[r2SCAN+rVV10//rev-vdW-DF2] Si-terminated C49-TiSi2(021) slab (cell edges a < c < b) with adsorbed CHCHCCHCH (remark: the same calculation in rev-vdW-DF2 missed its lab check): ΔEf [CH4(g)/H2(g) reference] = 5.23 eV